An O atom (bonded to 2 Si at 1.62 to 1.72 Å with an angle of 144°; 3.4 Å from the defect's centre; 1.2 Å into the amorphous SiO2 from the Si/SiO2 interface at the channel's lower face) at a Si dangling bond (backed by three Si) (charge -1; 0.2 Å into the Si from the Si/SiO2 interface at the channel's lower face) in a stack of HfO2/nitrided SiO2 on Si(001) was studied in PBEsol ΔSCF on HSE06 geometries (remark: atoms' shifts narrowly missed their lab check; one small model of the interface), where its core-level O 1s binding-energy shift (relative to the mean line inside the amorphous SiO2 on the channel's upper face without the defect) equals -0.64 eV, its initial-state part of the O 1s shift (relative to the mean line inside the amorphous SiO2 on the channel's upper face without the defect) equals 0.02 eV and its final-state (screening) part of the O 1s shift (relative to the mean line inside the amorphous SiO2 on the channel's upper face without the defect) equals -0.66 eV.
An O atom (in C4H11O2Si; bonded to H and Si; accepting an H bond from O, donating an H bond to O) of the adsorbed product of the step O-Si(nPr)(OMe)2* + H2O → O-Si(nPr)(OH)(OMe)* + MeOH (earlier: Si(nPr)(OMe)3 binds at O-H and loses OMe as MeOH) on a-SiO2 functionalized with OH at 4.1 groups/nm² (adsorbed at an areal density of 0.69/nm²) was studied in r2SCAN ΔSCF on r2SCAN+rVV10 geometries (remark: not checked against measurements; one small patch, and a learned potential made the glass; the surface is metastable, as it has a lower form; the product may have lower forms), where its core-level O 1s binding-energy shift (relative to O bonded to 2 H in gaseous H2O) equals -1.81 eV, its initial-state part of the O 1s shift (relative to O bonded to 2 H in gaseous H2O) equals 0.49 eV and its final-state (screening) part of the O 1s shift (relative to O bonded to 2 H in gaseous H2O) equals -2.30 eV.
An O atom (bonded to 2 Si at 1.62 to 1.64 Å with an angle of 148°; 4.3 Å from the defect's centre; 1.0 Å into the amorphous SiO2 from the interface) at interstitial H (charge +1; 2.6 Å into the Si from the interface) in a stack of SiO2 on Si(111) was studied in HSE06 ΔSCF (remark: atoms' shifts narrowly missed their lab check; one small model of the interface), where its core-level O 1s binding-energy shift (relative to the mean line inside the amorphous SiO2 without the defect) equals -0.62 eV.
Within LAK ΔSCF on r2SCAN geometries, an O atom (neighbours Zn at 1.99 Å (which has 4 O), In at 2.13 Å (5 O), In at 2.15 Å (5 O), In at 2.19 Å (5 O); 2.43 Å from the defect) at an O vacancy holding one H (charge +1; as H on metal; the missing O was bonded to 3 In and 1 Zn; nearest metals In at 2.0 Å, In at 2.4 Å, In at 2.5 Å, Zn at 2.9 Å and In at 3.4 Å) in amorphous mixed oxide of indium, gallium and zinc in the atomic proportions 5:1:3 (remark: not checked against measurements; a learned potential made the glass; the structure isn't a minimum in HSE06; without the cell's charged background, about 0.2 eV higher per unit of positive charge) is found to have a core-level O 1s binding-energy shift (relative to its element's mean in the defect-free film) of 0.17 eV.
An O atom (of a hydroxyl; neighbours Ga at 1.84 Å (which has 4 O), In at 2.12 Å (5 O); H at 1.018 Å; 1.02 Å from the defect) at interstitial H (charge -1; as a hydroxyl; nearest metals Ga at 2.4 Å, Zn at 2.5 Å, In at 2.6 Å, Zn at 2.7 Å and Ga at 3.1 Å) in amorphous In-Ga-Zn oxide (In:Ga:Zn = 2:1:1) was studied in LAK ΔSCF on r2SCAN geometries (remark: a learned potential made the glass; metals trap two of the electrons, and in HSE06 such forms are almost never as stable as charge +1; includes a lasting rearrangement of the glass; without the cell's charged background, about 0.2 eV higher per unit of positive charge), where its core-level O 1s binding-energy shift (relative to its element's mean in the defect-free film) equals 1.21 eV.
Pt substituting for Ga in InGaZnO4 (P2/m) (Ga and Zn ordered in rows, charge -1, atom: O with 2 Zn at 1.89 Å and 1 Ga at 1.90 Å, 2.7 Å from the defect) was studied in PBEsol ΔSCF on r2SCAN geometries (remark: such values missed their lab check), where its core-level O 1s binding-energy shift (relative to the same site in the perfect crystal) equals -1.35 eV and its core-level O 1s binding-energy shift (relative to the mean over O's sites in the perfect crystal) equals -1.26 eV.
An O atom (in COS; bonded to C) of reacted COS (inserted into a surface Si-Si bond) on H-covered Si(100)-p(2×1) with all dimers doubly occupied (one H per dimer Si) (adsorbed at an areal density of 0.85/nm²) was studied in PBEsol ΔSCF on r2SCAN+rVV10 geometries (remark: not checked against measurements; other products may be lower; less sure, as electrons probably drifted into a level that the hole pulls down), where its core-level O 1s binding-energy shift (relative to O bonded to C in gaseous COS) equals -4.64 eV.
Within r2SCAN ΔSCF, the O atom (of those within 4 Å) whose 1s level changes most at an O vacancy holding one H (charge +1) in amorphous In-Ga-Zn oxide (In:Ga:Zn = 2:1:2) (remark: not checked against measurements; a learned potential made the glass; without the cell's charged background, about 0.2 eV higher per unit of positive charge; some sites include a lasting rearrangement of the glass) is found to have a core-level O 1s binding-energy shift (relative to its element's mean in the defect-free film, mean over 12 sites) of 0.14 eV, a core-level O 1s binding-energy shift (relative to its element's mean in the defect-free film, lowest of 12 sites) of -0.48 eV and a core-level O 1s binding-energy shift (relative to its element's mean in the defect-free film, highest of 12 sites) of 0.88 eV.
Within r2SCAN ΔSCF, the O atom (of those within 4 Å) whose 1s level changes most at an O vacancy holding one H (charge +1) in amorphous mixed oxide of indium, gallium and zinc in the atomic proportions 1:4:1 (remark: not checked against measurements; a learned potential made the glass; without the cell's charged background, about 0.2 eV higher per unit of positive charge; some sites include a lasting rearrangement of the glass) is found to have a core-level O 1s binding-energy shift (relative to its element's mean in the defect-free film, mean over 6 sites) of 0.42 eV, a core-level O 1s binding-energy shift (relative to its element's mean in the defect-free film, lowest of 6 sites) of -0.26 eV and a core-level O 1s binding-energy shift (relative to its element's mean in the defect-free film, highest of 6 sites) of 1.00 eV.
Within HSE06 ΔSCF on r2SCAN geometries, an O atom (neighbours Zn at 1.90 Å (which has 4 O), Zn at 1.95 Å (3 O), Zn at 2.03 Å (5 O), Zn at 2.06 Å (5 O); 3.19 Å from the defect) at an O vacancy holding one H (charge -1; as H on metal; the missing O was bonded to 1 In and 3 Zn; nearest metals Zn at 1.9 Å, Zn at 2.0 Å, Zn at 2.1 Å, In at 2.1 Å and Zn at 3.0 Å) in a-InZnO (In:Zn = 1:3) (remark: not checked against measurements; a learned potential made the glass; it may ionize in a larger cell; metals trap two of the electrons, and in HSE06 such forms are almost never as stable as charge +1; without the cell's charged background, about 0.2 eV higher per unit of positive charge) is found to have a core-level O 1s binding-energy shift (relative to its element's mean in the defect-free film) of -0.98 eV.
Within PBEsol ΔSCF on r2SCAN+rVV10 geometries, an O atom (bonded to O and 2 Hf of the surface) of adsorbed atomic O on a-HfO2 functionalized with OH at 6.7 groups/nm² (adsorbed at an areal density of 0.84/nm²) (remark: not checked against measurements; one small patch, and a learned potential made the glass; a bond of the surface opens; less sure, as electrons probably drifted into a level that the hole pulls down) is found to have a core-level O 1s binding-energy shift (relative to O bonded to 2 H in gaseous H2O) of -3.36 eV.
An O atom (of a hydroxyl; neighbours Zn at 2.02 Å (which has 4 O), In at 2.24 Å (5 O); H at 0.985 Å; 0.98 Å from the defect) at interstitial H (charge -1; as a hydroxyl; nearest metals Zn at 2.4 Å, Zn at 2.4 Å, Zn at 2.6 Å, In at 2.6 Å and In at 2.7 Å) in amorphous mixed oxide of indium, gallium and zinc in the atomic proportions 3:1:2 was studied in HSE06 ΔSCF on r2SCAN geometries (remark: a learned potential made the glass; it may ionize in a larger cell; metals trap two of the electrons, and in HSE06 such forms are almost never as stable as charge +1; without the cell's charged background, about 0.2 eV higher per unit of positive charge), where its core-level O 1s binding-energy shift (relative to its element's mean in the defect-free film) equals 0.83 eV.
Within r2SCAN ΔSCF on HSE06 geometries, an O atom (bonded to 4 Hf at 2.14 to 2.33 Å; 3.1 Å into the amorphous HfO2 from the interface) in a stack of amorphous HfO2 capped with amorphous La2O3 (remark: atoms' shifts narrowly missed their lab check; one small model of the interface; includes this model's interface dipole) is found to have a core-level O 1s binding-energy shift (relative to the mean line inside the amorphous La2O3) of 1.25 eV.
Within PBEsol ΔSCF on r2SCAN+rVV10 geometries, an O atom (in ClMoO2; bonded to Mo, and to Ti of the surface; one of 2 alike) of the adsorbed product of the step MoO2Cl2 → MoO2Cl* + Cl* on bare TiN(100) (coverage 0.86 per nm²) (remark: not checked against measurements; the product may have lower forms) is found to have a core-level O 1s binding-energy shift (relative to O bonded to Mo in gaseous MoO2Cl2, after adding the adsorbate-free surface's work function) of -5.36 eV.
Within HSE06 ΔSCF, an O atom (bonded to 3 Hf at 2.05 to 2.12 Å; 5.5 Å into the amorphous HfO2 from the interface) in a stack of amorphous InGa3Zn2O8 capped with amorphous HfO2 (remark: atoms' shifts narrowly missed their lab check; one small model of the interface; includes this model's interface dipole) is found to have a core-level O 1s binding-energy shift (relative to the mean line inside the amorphous InGa3Zn2O8) of -0.97 eV.
Within PBEsol ΔSCF on r2SCAN+rVV10 geometries, an O atom (bonded to C and Hf, and to Si of the surface) of intact adsorbed Hf(OMe)4 on amorphous Si3N4 with areal densities of 4.3 × 10¹⁴ NH2/cm² and 4.3 × 10¹⁴ NH/cm² (adsorbed at an areal density of 0.86/nm²) (remark: not checked against measurements; one small patch, and a learned potential made the glass; the surface is metastable, as it has a lower form) is found to have a core-level O 1s binding-energy shift (relative to O bonded to C and Hf in gaseous Hf(OMe)4) of -0.84 eV.